Computed values

Crystal & Symmetry & System & Theory & Remark & Result \\
\hline
CH2CNC adsorbed on CN-precovered Ru(0001) with 3.9 CN per nm² & - & slab area 1.02 × 10⁻¹⁴ cm² per cell & rev-vdW-DF2 & the layer rearranges into a higher form than its reference, and a lower one may exist & net QTAIM charge on the adsorbate -0.76 e; ΔΦ_ads -0.04 eV; wavenumber of the stiffest harmonic adsorbate mode 3075 cm^-1 \\
a-Al2O3 slab with 7.2 surface OH per nm² & - & reaction PCl3 → PCl2(HO)* + Cl* (in which its P-Cl bond parts, with what it took from the surface in brackets), surface cell area 1.11 nm², p = 10 Pa & transition-state theory on optB88-vdW//r2SCAN+rVV10 & r2SCAN+rVV10 missed its lab check on sticking probabilities; includes a surface proton's move; no saddle was found; one patch of a glass that a learned potential made; the slab has a lower form & log10 of the site-normalised forward rate (s⁻¹) at 250 °C, reverse step neglected 4.3 \\
a-In–Ga–Zn–O with cation ratio In:Ga:Zn = 1:1:2 & - & Zn atom (bonded to 4 O; 2.51 Å from the defect) at interstitial H (charge +1; as a hydroxyl; nearest metals Ga at 2.4 Å, Zn at 2.5 Å, Ga at 3.2 Å, In at 3.3 Å and In at 3.6 Å) & HSE06 on r2SCAN geometries & such values missed their lab check; a learned potential made the glass & nuclear quadrupole coupling constant C_Q of ⁶⁷Zn -16.6 MHz \\
BCl3 adsorbed on the hydroxylated (10-10) surface of wurtzite ZnO carrying 3.0 terminal OH, 3.0 bridging OH and 3.0 H2O per nm² & - & molecular adsorption, coverage 0.75 nm⁻² & ωB97M-V//r2SCAN+rVV10 & not checked against measurements; at best metastable, as a reacted form is lower in r2SCAN+rVV10; a bond of the surface opens & E_ad (negative values indicate attraction to the surface) -1.96 eV \\
intermediate of the gas-phase ligand exchange CoCp2 + AlCl3 → CoCpCl + AlCpCl2 & - & doublet, with both the old and the new bonds & PW6B95-D3(BJ)//ωB97X-D3(BJ) & not checked against measurements & H_rel (298 K, separated reactants as zero) -45.4 kJ/mol \\
gas-phase dissociative ionization e⁻ + HfCl2(OtBu) → HfCl2 + OtBu⁺ (rearranged) + 2 e⁻ & - & - & B2GP-PLYP-D3(BJ)//ωB97X-D3(BJ) & not checked against measurements; spin-contaminated & thermochemical threshold at 0 K 11.37 eV \\
bixbyite indium oxide & Ia-3 & Ge_In–N_O pair, charge +3, spin 1/2, on the In site with 6 O at a mean 2.19 Å, about C1 symmetry, nucleus: N with 1 O at 1.35 Å and 1 Ge at 1.87 Å, part of the defect and with the most spin & HSE06 & - & ¹⁴N Fermi contact hyperfine constant 30.6 MHz; axial part b of the ¹⁴N hyperfine interaction (A∥ = a_iso + 2b) 36.2 MHz; Voronoi spin population of the atom 0.705 electrons; net s-electron spin within the atom's projector augmented-wave sphere 0.019 electrons; l = 1 component of the spin population in the atom's PAW sphere 0.465 electrons \\
CoAl(110)/3C-SiC(111) CSL heterointerface (Si-terminated SiC) with interstitial C & - & A = 0.90 nm² per solute, coincidence lattice of 8:11 surface meshes, azimuthal rotation 12.4°, SiC strained by 3.1% and -3.3% & r²SCAN & not checked against measurements; an idealized interface, with no sites tried inside the SiC; the host has moments that may be an artifact; may not be fully relaxed; the interface was relaxed in a higher electronic state & ΔE_FS of an interstitial solute, bulk CoAl site to CoAl fracture surface (negative if bound) -2.58 eV \\
dried a-SiO2 slab with a free OH coverage of 1.4 nm⁻² and strained Si exposed at the surface & - & C atom (bonded to 3 H and C) of intact adsorbed BuSH, adsorption density 0.69 nm⁻² & PBEsol ΔSCF on r2SCAN+rVV10 geometries & its lab check passed, but had no case like this; one small patch, and a learned potential made the glass; the surface is metastable, as it has a lower form & C 1s BE (vs. E_vac of the adsorbate-free surface, one-point calibration to experiment) 290.25 eV \\
cyclo[C(CF3)CHC(CF3)OSiHO] adsorbed on Cu(111) & - & - & r2SCAN+rVV10//rev-vdW-DF2 & the same calculation in rev-vdW-DF2 missed its lab check & formation energy referenced to gas-phase HF, CH4, H2O, SiH4 and H2 8.17 eV \\
monoclinic HfO2 & P21/c & La on Hf's site, charge 0, spin 1/2, about C1 symmetry, nucleus: O with 1 O at 2.10 Å and 4 Hf at 2.19 to 2.46 Å, 2.1 Å from the atom with the most spin & HSE06 & - & ¹⁷O A_iso -75.2 MHz; anisotropic part b of the ¹⁷O hyperfine interaction (A∥ = a_iso + 2b) -73.5 MHz; ¹⁷O nuclear quadrupole coupling e²Qq/h -7.12 MHz; electric field gradient asymmetry parameter 0.06; Voronoi spin population of the atom 0.451 electrons; net s-electron spin within the atom's projector augmented-wave sphere 0.012 electrons \\
CaHfO3 with the perovskite structure & - & coherently strained (001) film, biaxial ε_∥ = -3%, P21/m symmetry, referred to pseudocubic axes with b ≥ a & GGA-PBEsol & the same calculation in r2SCAN+rVV10 missed its lab check; r2SCAN+rVV10 missed a lab check of how strain shifts anatase's soft mode & frequency of the soft mode polarized along a 282 cm^-1; soft-mode frequency along the b axis 75 cm^-1; soft-mode wavenumber along c 105 cm^-1; fraction of the a-axis ionic permittivity due to the soft mode 0.42; soft-mode dielectric strength normalised to the sum over all polar phonons (E ∥ b) 0.21; proportion of the ionic dielectric response along c arising from the soft phonon 0.27 \\